Calculated properties

PBEsol on r2SCAN+rVV10 geometries gives a free-standing (110) film of 4 cation layers cut from tetragonal (P42/nmc) Hf0.5Zr0.5O2 (indexed on a 3.6 × 3.6 × 5.2 Å cell, Hf and Zr in alternate planes, with 2 H2O taken up on each face per 26 Å² cell) (remark: not checked against measurements; sensitive to the arrangement of H) a magnitude of the difference between its faces' vacuum levels of 0.00 eV. LDA on r2SCAN+rVV10 geometries predicts that a free-standing ZrO2 slab (parent phase: monoclinic P21/c, orientation: (001), cation layers: 6) (with 1 adsorbed HF per face in a 27 Å² surface unit cell) (remark: not checked against measurements; sensitive to the arrangement of H) has a magnitude of the difference between its faces' vacuum levels of 0.00 eV. LDA on r2SCAN+rVV10 geometries gives a free-standing HfO2 slab (parent phase: monoclinic P21/c, orientation: (111), cation layers: 5) (with 1 adsorbed HCl per face in a 49 Å² surface unit cell) (remark: not checked against measurements; sensitive to the arrangement of H) a magnitude of the difference between its faces' vacuum levels of 0.00 eV. r2SCAN+rVV10 gives an unsupported (100) nanosheet of 8 cation layers taken from cubic rock-salt MgO (Fm-3m) (2×2 supercell, 2 H2O adsorbed on each surface per 35 Å² cell) (remark: not checked against measurements; sensitive to the arrangement of H) a magnitude of the difference between its faces' vacuum levels of 0.01 eV and a change in ionisation energy from the bare film (from the bulk band edge, mean of both faces) of 0.18 eV. r2SCAN+rVV10 gives a suspended 6-cation-layer-thick TiO2 membrane cut parallel to the (001) plane of anatase (I41/amd) (2×2 supercell, 3 H2O adsorbed on each surface per 57 Å² cell) (remark: not checked against measurements; sensitive to the arrangement of H) a magnitude of the difference between its faces' vacuum levels of 0.00 eV and a change in ionisation energy from the bare film (from the bulk band edge, mean of both faces) of -0.09 eV.